First-principles data

r2SCAN + Boltzmann transport with electron-phonon scattering run on B2 PdCu [Pm-3m] (remark: this method missed its lab check) finished: phonon-limited resistivity at 295 K = 3.76 μΩ cm, electron mean free path at 295 K, as ρλ over the phonon-limited resistivity = 26.1 nm
PBEsol + Boltzmann transport with electron-phonon scattering run on B19 Mg0.5Cd0.5, lattice parameters b < a < c (remark: the same calculation in r2SCAN missed its lab check) finished: phonon-limited resistivity at 295 K (along a) = 6.13 μΩ cm, phonon-limited resistivity at 295 K (along b) = 5.12 μΩ cm, phonon-limited resistivity at 295 K (along c) = 7.56 μΩ cm, phonon-limited resistivity at 295 K (from the conductivity's mean over directions) = 6.11 μΩ cm, electron mean free path at 295 K, as ρλ over the phonon-limited resistivity = 19.4 nm
RPBE + Boltzmann transport with electron-phonon scattering run on NiAs-type CuSn [P63/mmc] (remark: the same calculation in r2SCAN missed its lab check) finished: phonon-limited resistivity at 295 K (along a) = 6.40 μΩ cm, phonon-limited resistivity at 295 K (along c) = 8.71 μΩ cm, phonon-limited resistivity at 295 K (from the conductivity's mean over directions) = 7.02 μΩ cm, electron mean free path at 295 K, as ρλ over the phonon-limited resistivity = 13.2 nm
PBEsol + Boltzmann transport run on Ca2Pd3Ge [R-3m] (remark: the same calculation in r2SCAN missed its lab check) finished: phonon-limited resistivity at 295 K (along a) = 17.7 μΩ cm, phonon-limited resistivity at 295 K (along c) = 7.84 μΩ cm, phonon-limited resistivity at 295 K (averaged over directions) = 12.5 μΩ cm
r2SCAN + SOC + Boltzmann transport run on YPd2Si2 [I4/mmm] (remark: the same calculation in r2SCAN missed its lab check) finished: phonon-limited resistivity at 295 K (along a) = 21.1 μΩ cm, phonon-limited resistivity at 295 K (along c) = 8.76 μΩ cm, phonon-limited resistivity at 295 K (averaged over directions) = 14.4 μΩ cm
RPBE + Boltzmann transport with electron-phonon scattering run on LiTl [Pm-3m] (remark: the same calculation in r2SCAN missed its lab check; the phonons aren't converged) finished: phonon-limited resistivity at 295 K = 12.9 μΩ cm, electron mean free path at 295 K, as ρλ over the phonon-limited resistivity = 6.76 nm
r2SCAN + Boltzmann transport with electron-phonon scattering run on NbGa3 [I4/mmm] (remark: this method missed its lab check) finished: phonon-limited resistivity at 295 K (along a) = 23.9 μΩ cm, phonon-limited resistivity at 295 K (along c) = 25.0 μΩ cm, phonon-limited resistivity at 295 K (from the conductivity's mean over directions) = 24.3 μΩ cm, electron mean free path at 295 K, as ρλ over the phonon-limited resistivity = 22.7 nm